Simulation summary

TaCoGe (space group P4/nmm, #129), [001] axis strained uniaxially by +0.75%; SevenNet-l3i5 (machine-learned potential) (remark: without LO-TO splitting); highest phonon wavenumber at q = 0 (without LO–TO splitting) 283 1/cm
Ba2CrSbO6 (space group Fm-3m), -0.75% biaxial strain in the (111) plane; HSE06 (remark: without LO-TO splitting); highest phonon wavenumber at q = 0 (without LO–TO splitting) 777 1/cm
CaScLi2Ga2 (space group P-3m1), +4.5% biaxial strain in the (0001) plane, other dimensions held; PET-OMat-S (machine-learned potential) (remark: without LO-TO splitting); highest phonon wavenumber at q = 0 (without LO–TO splitting) 327 1/cm
Mg2CdZnTe4 (space group Pmm2, #25), under +3.38% shear between [010] and [100]; PBEsol (remark: without LO-TO splitting); highest phonon wavenumber at q = 0 (without LO–TO splitting) 263 1/cm
CaSiN2 (calcium silicon nitride) (space group I-42d, #122); HSE06 (remark: without LO-TO splitting); highest phonon wavenumber at q = 0 (without LO–TO splitting) 937 1/cm
Al3B2As5 (space group R3m); r²SCAN (remark: without LO-TO splitting); highest phonon wavenumber at q = 0 (without LO–TO splitting) 664 1/cm
NaScCdCl6 (space group P3, #143); HSE06 (remark: without LO-TO splitting); highest phonon wavenumber at q = 0 (without LO–TO splitting) 305 1/cm
CoZrF6 (cobalt hexafluorozirconate) (space group R-3, #148), at 3 gigapascals; PBEsol (remark: without LO-TO splitting); highest phonon wavenumber at q = 0 (without LO–TO splitting) 616 1/cm
CaAu4Sb2 (space group R-3m, #166); r²SCAN (remark: without LO-TO splitting); highest phonon wavenumber at q = 0 (without LO–TO splitting) 158 1/cm
BeZn3S2Se2 (space group Cmm2), +1% biaxial strain in the (001) plane, other dimensions held; r²SCAN (remark: without LO-TO splitting); highest phonon wavenumber at q = 0 (without LO–TO splitting) 454 1/cm
TiNbRh2Pt2Zn2 (space group C222, #21); SevenNet-l3i5 (machine-learned potential) (remark: without LO-TO splitting); highest phonon wavenumber at q = 0 (without LO–TO splitting) 216 1/cm
B4N2PAs (space group P3m1, #156), at 12 gigapascals; PET-OMat-S (machine-learned potential) (remark: without LO-TO splitting); highest phonon wavenumber at q = 0 (without LO–TO splitting) 979 1/cm
SrPbCd2O2S2 (space group P3m1, #156), in the SrPbZn2O2S2 lattice; r2SCAN+rVV10 (remark: without LO-TO splitting); highest phonon wavenumber at q = 0 (without LO–TO splitting) 586 1/cm
KClF2 (space group C2/m, #12); r²SCAN (remark: without LO-TO splitting); highest phonon wavenumber at q = 0 (without LO–TO splitting) 463 1/cm
V2WMo (space group Fm-3m); HSE06 (remark: without LO-TO splitting); highest phonon wavenumber at q = 0 (without LO–TO splitting) 301 1/cm
GeSiC2 (space group P-6m2, #187), [1-100] axis strained uniaxially by +1%; r2SCAN+D3(BJ) (remark: without LO-TO splitting); highest phonon wavenumber at q = 0 (without LO–TO splitting) 928 1/cm